Simulation summary

[r2SCAN] (001) surface of Ge-containing Si at −4% strain and a relative Bi chemical potential of −0.15 eV: γ_surf = 0.809 J/m^2, clearing threshold in Δμ = -0.843 eV, absolute chemical potential offset from the nearest phase boundary = 0.41 eV, ΔE (segregation) = -0.101 eV
[hybrid DFT (HSE06)] copper thiophosphate (Cu₃PS₄) (I4̄2m, No. 121): calculated VBM–CBM gap = 2.13 eV
[hybrid DFT (HSE06)] Ba₂IrTaO₆ (Fm3̄m, No. 225): calculated VBM–CBM gap = 3.26 eV
[DFT (r2SCAN)] Mn₃Ni₄Sb₃ (I4̄m2, No. 119): calculated VBM–CBM gap = 0.00 eV
[DFT (r2SCAN)] Na₃ScV₂O₈ (C2/m, No. 12): E_f = -2.73 eV/atom
[DFT (r2SCAN)] thulium carbodiimide (Tm₂(CN₂)₃) (C2/m, No. 12) (remark: 4f levels left out): calculated VBM–CBM gap = 2.79 eV
[hybrid DFT (HSE06)] Ba₂OsH₆ (Fm3̄m, No. 225): calculated VBM–CBM gap = 3.10 eV
[DFT (r2SCAN)] cadmium pyrophosphate (Cd₂P₂O₇) (P4₁2₁2, No. 92): self-trapping energy for holes = 0.78 eV, depth of the hole polaron level = 2.06 eV
[hybrid DFT (HSE06)] ScGaO2(OH)2 (Pm): calculated VBM–CBM gap = 5.61 eV
[DFT (r2SCAN)] PrPt₃P (P4/nmm, No. 129): density ρ = 13.79 g/cm³, signed distance to the hull of all other phases (positive above) = -4 meV/atom, total density of states (TDOS) at E_F = 0.42 per eV per atom
[DFT (r2SCAN)] YCuC (P4₂/mmc, No. 131), (100)-oriented surface: WF = 2.19 eV
[DFT (r2SCAN)] Pr₄Zn₂P₂O₅ (R3̄m, No. 166) (remark: 4f moments left out): net spin moment = 0.00 Bohr magnetons per atom
[r2SCAN] WSe₂ doped to 10^20.51 cm⁻³ with niobium and grown at 1100 °C with the anion chemical potential a fraction 0.7 of the way from the anion-poor to the anion-rich limit (remark: an upper limit): log₁₀ of the concentration of compensating charges in cm⁻³ = 12
[DFT (r2SCAN)] SmPd₂Au₃ (P6/mmm, No. 191): density ρ = 13.61 g/cm³, signed distance to the hull of all other phases (positive above) = 99 meV/atom, total density of states (TDOS) at E_F = 0.27 per eV per atom
[r2SCAN+D4] schafarzikite-type zinc antimonite: calculated VBM–CBM gap = 2.98 eV
[DFT (r2SCAN)] sodium orthotantalate (Na₃TaO₄) (C2/c, No. 15): cell volume per atom = 12.0 Å³/atom